An O atom (bonded to 4 In; 3.48 Å from the defect) at interstitial H (charge -1; as H on metal; nearest metals Zn at 1.7 Å, In at 1.8 Å, In at 3.1 Å, Zn at 3.1 Å and In at 3.3 Å) in amorphous In-Zn oxide (In:Zn = 1:1) was studied in r²SCAN (remark: such values missed their lab check; a learned potential made the glass; usually not the lowest form at this charge; includes a lasting rearrangement of the glass), where its ¹⁷O QCC (C_Q) equals -1.05 MHz and its asymmetry parameter η of the electric field gradient tensor equals 0.29. An In atom (bonded to 6 O at 2.10 to 2.52 Å) in amorphous InGaZnO4 (cooled at 270 K/ps) (defect-free, quenched sample 5) was studied in r²SCAN (remark: such values missed their lab check, which had only other elements; a learned potential made the glass), where its ¹¹⁵In quadrupolar coupling constant C_Q equals 208 MHz and its asymmetry parameter η of the electric field gradient tensor equals 0.69.